Simulation summary

formula, symmetry, system, functional, remark, result
cubic SrTiO3 (Pm-3m) with a 6.25% Zr fraction on the Ti sublattice (1.0×10²¹ cm⁻³), -, "periodic charge-neutral doping, pristine r2SCAN lattice constants, SOC not included", r2SCAN, not checked against measurements; forms that distort the whole host were lower, "doping-induced shift of the lowest level of the split conduction band edge 0.039 eV; fraction of conduction-band-edge spectral weight in the lowest of the split levels 88 %; ΔEC on doping, 2nd-lowest sublevel of the split edge 0.261 eV; fraction of conduction-band-edge spectral weight in the second lowest of the split levels 11 %"
θ-Al2O3, No. 12, "Fe at an interstitial site (Fe(i)), ground-state configuration along the migration path", HSE06, a rival form or path lies close; the supercell may bias an open shell's anisotropy; not checked against measurements, "lowest eigenvalue of the elastic dipole tensor in charge state +3, with the Fermi level at the VBM (positive for lattice expansion) 13.6 eV; intermediate principal component of the defect elastic dipole in charge state +3, Fermi energy at the valence-band maximum, positive for a defect that expands the host 21.2 eV; highest principal component of the elastic dipole tensor, P_max (charge state +3, Fermi level at the valence band maximum, positive for expansion of the host) 27.6 eV"
hydroxylated (001) surface of anatase TiO2 with 4.7 terminal OH groups per nm², -, "adsorbed product of the step OH* + AcOH → OAc* + H2O, θ = 0.78 nm⁻²", r²SCAN on r²SCAN+rVV10 geometries, the real surface's full reconstruction is left out; the product may have lower forms, adsorbate-induced vacuum level shift relative to the adsorbate-free surface -0.13 eV
interstitial O near the interface of amorphous Al2O3 on amorphous InGaZnO4, -, "1.5 Å into the amorphous InGaZnO4 from interface 2, bonded to 1 Al + 1 O at charge 0, bonded to 1 Al + 2 In at charge -2, Fermi level at the VBM of amorphous InGaZnO4, against O2 molecules", r2SCAN, one site in one model; includes a wider rearrangement of the stack; not converged with the cell's size; not checked against measurements, formation energy (q = -2) 2.12 eV
clean Si(100)-p(2×2) (buckled dimers) + 13.5 F/nm², -, "one impact of a neutral 50 eV Ar atom, incident 30° off normal, on a line 1.53 Å from F 1.0 Å above the top and 1.74 Å from F 0.9 Å above the top, slab at 0 K, depth measured down from the highest host atom, negative above it", r²SCAN molecular dynamics, "one trajectory, not a mean", distance from the projectile to the nearest atom at 27 fs 1.69 angstrom; distance from the projectile to the nearest atom at 32.3 fs 1.68 angstrom; distance from the projectile to the nearest atom at 36.2 fs 1.51 angstrom; distance from the projectile to the nearest atom at 74.3 fs 2.68 angstrom; distance from the projectile to the nearest atom at 226.9 fs 2.78 angstrom; distance from the projectile to the nearest atom at 319.3 fs 2.37 angstrom
amorphous SiO2 with 4.1 F per nm², -, "etch step (*O)2SiF2 + NF3(g) → (*O)SiF3 + *ONF2 (NF3 breaking the Si-O back bond), at the Si that starts bonded to F at 1.56, F at 1.58, O at 1.60 and O at 1.61 Å, whose 1.61 Å bond breaks, 1.45 nm² cell", HSE06-D3(BJ)//r²SCAN+rVV10, "one edge is a state of the slab's back; one patch of a glass that a learned potential made; one site of one small amorphous model; the surface is metastable, as it has a lower form", "computed Eg of the thin slab before reaction, surface states included 7.63 eV; HOMO level of the slab before the etch step (E_vac = 0) -9.82 eV; slab conduction band minimum (CBM) including surface states, relative to vacuum, before reaction -2.19 eV; computed E_gap (thin slab, incl. surface states, products adsorbed) 7.20 eV"
gaseous Pt(OH)(hfac), -, name: (hexafluoroacetylacetonato)(hydroxo)platinum, binary-encounter-Bethe (BEB) theory on Hartree-Fock orbitals with an ωB97M-V threshold, not checked against measurements, total EI cross section (10 eV) 0.0758 Å²; total EI cross section (12 eV) 0.401 Å²; total EI cross section (15 eV) 1.46 Å²; total EI cross section (20 eV) 4.00 Å²; total EI cross section (30 eV) 10.3 Å²; total EI cross section (50 eV) 17.5 Å²
gas-phase dissociation Ta(CH2SiMe3)Cl4 → TaCl4 + CH2SiMe3, -, -, r²SCAN-D4//ωB97X-D3(BJ), not checked against measurements, BDE at 0 K 2.50 eV
CaF2, Fm-3m, "O on F's site next to O on F's site, in its lowest form at each charge", r2SCAN, not checked against measurements, "defect relaxation volume in charge state +1 at EF = E_VBM 7.3 Å³; relaxation volume (charge state +1, electron reservoir at the CBM) 18.0 Å³"
"Pb-doped Si3Ge (P-4m2, 6.25% of Ge sites substituted, 7.5×10²⁰ cm⁻³)", -, "neutral dopants arranged periodically in an ordered alloy, fixed undoped r2SCAN cell, without spin-orbit interaction", TASK on r²SCAN geometries, not checked against measurements, host-band free-carrier density normalised to the dopant density 0.00
AlN, -, "Zr–Sc complex (ZrAl–ScAl), charge 0, spin 1/2, about C1 symmetry, nucleus: Al with 4 N at 1.88 to 1.89 Å, 5.31 Å from the atom with the most spin", HSE06, the isotropic part lacks core polarization, principal ²⁷Al hyperfine coupling of smallest magnitude 14.1 MHz; aluminum-27 A-tensor principal value ranked second by magnitude 14.2 MHz; ²⁷Al principal hyperfine constant Aii (largest in magnitude) 16.3 MHz
β-Si3N4(0001) with 6.0 NH2 and 6.0 NH per nm², -, "surface N atom (bonded to 2 Si, and to Ni of the adsorbate; 1.5 Å below the adsorbate-free surface's top heavy atom) beside the adsorbed product of the step N-H* + NiCp2 → N-Ni(C5H5)* + CpH, coverage 0.67 per nm²", r²SCAN on r²SCAN+rVV10 geometries, the product may have lower forms, Q_Bader of N (ground state) -2.06 e; q_Bader(N) with the core hole (hole charge included) -1.61 e